DFT results

r²SCAN+rVV10 predicts that the Sr4Ge3N2(001) surface (P21/m, no. 11) has a surface energy of 0.94 J/m^2.
r²SCAN+rVV10 gives the CuAsTe(111) surface (C2/c, no. 15) a surface energy of 0.48 J/m^2.
r²SCAN gives the CaDy2Ta2WN6(010) surface (Cmcm, no. 63) a surface energy of 2.08 J/m^2.
GGA-PBEsol predicts that the Li12MgZn12In4Ge16(111) surface (I-43m, no. 217) has a surface energy of 0.59 J/m^2.
r²SCAN gives the (101) surface of chalcopyrite CdSnP2 (I-42d) a surface energy of 0.69 J/m^2.
r²SCAN gives the OsBeGe(112) surface (P4/nmm, no. 129) a surface energy of 1.62 J/m^2.
r²SCAN predicts that the ZrWCo(101) surface (Imma, no. 74) has a surface energy of 2.49 J/m^2.
r²SCAN gives the SrIn2As2(20-21) surface (P63/mmc, no. 194) a surface energy of 0.72 J/m^2.
r²SCAN predicts that the Y6Al2CH(110) surface (Fm-3m, no. 225) has a surface energy of 1.16 J/m^2.
r²SCAN gives the lithium digermanate(010) surface (Imm2, no. 44) a surface energy of 0.58 J/m^2.
r²SCAN+rVV10 predicts that the Tm5S7(31-1) surface (C2/m, no. 12) has a surface energy of 0.88 J/m^2.
r²SCAN gives the Mg2GaSbN4(105) surface (I-4, no. 82) (remark: may be polar) a surface energy of 1.97 J/m^2.